When tetragonal CsNa2TaS4(100) (space group I-42m, #121) (d_slab = 14.4 Å) is calculated with PET-MAD-S 1.6+D3(BJ) (machine-learned potential), the surface energy is 0.34 J/m2.
We ran DFT-r2SCAN on monoclinic Ag4SbSe4(110) (space group C2/m, #12) (d_slab = 14.7 Å) (remark: doubtful: it includes the strain energy of another functional's geometry) and found that its surface energy is 0.21 J/m2.
When monoclinic Ta3V2C5(100) (space group C2/m, #12) (d_slab = 17.7 Å) is calculated with DFT-r2SCAN, the surface energy is 3.33 J/m2.
When trigonal Th2N2Se(11-20) (space group P-3m1, #164) (d_slab = 6.0 Å) is calculated with DFT-HSE06, the surface energy is 1.18 J/m2.
When the (110) surface of Zr2InAl (space group Pmmm) (7.5 Å film) is calculated with DFT-PBEsol, the surface energy is 1.53 J/m2.
When monoclinic Zr2NiS4(010) (space group Cm, #8) (d_slab = 5.5 Å) is calculated with DFT-PBEsol, the surface energy is 1.12 J/m2.
When orthorhombic perovskite CaVO3(100) (d_slab = 8.0 Å) is calculated with DFT-HSE06 (remark: doubtful: it includes the strain energy of another functional's geometry), the surface energy is 0.22 J/m2.
When the (10-10) surface of ScNb2B6 (space group P6/mmm) (4.6 Å film) is calculated with DFT-HSE06 (remark: doubtful: it includes the strain energy of another functional's geometry), the surface energy is 4.09 J/m2.
We ran HSE12s on the (100) surface of SrZn2AlSi (space group I4mm) (10.6 Å film) (remark: doubtful: it includes the strain energy of another functional's geometry) and found that its surface energy is 0.92 J/m2.
When tetragonal MgZrN2(110) (space group I4_1/amd, #141) (d_slab = 11.0 Å) is calculated with DFT (LDA) (remark: doubtful: it includes the strain energy of another functional's geometry), the surface energy is 2.85 J/m2.
We ran DFT-PBEsol on the (11-20) surface of ilmenite NiTiO3 (space group R-3) (7.5 Å film) (remark: not the ground state) and found that its surface energy is 1.44 J/m2.
When trigonal NaLi2LaP2(11-20) (space group P-3m1, #164) (d_slab = 8.6 Å) is calculated with DFT-PBEsol, the surface energy is 0.91 J/m2.
When the (100) surface of Ba2OHI (space group C2/m) (18.2 Å film) is calculated with DFT-PBEsol, the surface energy is 0.33 J/m2.
When tetragonal CoAgCu4(110) (space group P4mm, #99) (d_slab = 7.3 Å) is calculated with EAM (force field), the surface energy is 1.42 J/m2.
We ran DFT-PBEsol on tetragonal Ti3CN2(100) (space group P4/nmm, #129) (d_slab = 9.0 Å) and found that its surface energy is 3.34 J/m2.
We ran DFT-PBEsol on orthorhombic Cd2STe(010) (space group Pmc2_1, #26) (d_slab = 7.5 Å) and found that its surface energy is 0.26 J/m2.
We ran PET-MAD-S 1.6 (machine-learned potential) on the (001) surface of CsZnBr3 (space group C2/m) (17.4 Å film) and found that its surface energy is 0.08 J/m2.
When orthorhombic Pt2Cu(001) (space group Pnma, #62) (d_slab = 16.2 Å) is calculated with DFT-HSE06 (remark: doubtful: it includes the strain energy of another functional's geometry), the surface energy is 1.68 J/m2.
When the (100) surface of KHS (space group Cmcm) (9.3 Å film) is calculated with DFT-PBEsol, the surface energy is 0.18 J/m2.
We ran PET-OMat-S (machine-learned potential) on orthorhombic Si2CGe(100) (space group Fmm2, #42) (d_slab = 12.2 Å) and found that its surface energy is 0.96 J/m2.
When the (110) surface of Y3Rh2Ag (space group P4/mmm) (9.6 Å film) is calculated with MACE-MPA-0 (machine-learned potential), the surface energy is 0.93 J/m2.
When tetragonal Ag2SiAs2(110) (space group I-42d, #122) (d_slab = 9.6 Å) is calculated with r2SCAN+D3(BJ)-ATM (remark: doubtful: it includes the strain energy of another functional's geometry), the surface energy is 0.66 J/m2.
We ran DFT-r2SCAN on hexagonal MnPtGe(11-20) (space group P-6m2, #187) (d_slab = 8.5 Å) and found that its surface energy is 1.29 J/m2.
We ran DFT-PBEsol on tetragonal BaCuCrAs2(100) (space group I-4m2, #119) (d_slab = 8.1 Å) and found that its surface energy is 0.92 J/m2.